DFT results

PtNiGeSi in P21, (100) surface plane, 14.6 Å film
functional: GGA-PBEsol
density of states within about 0.2 eV of the Fermi level: 0.446 states/eV per atom

Y2AsBr3 in P4/mmm
functional: PBE+rVV10L
density of states within about 0.4 eV of the Fermi level: 0.241 states/eV per atom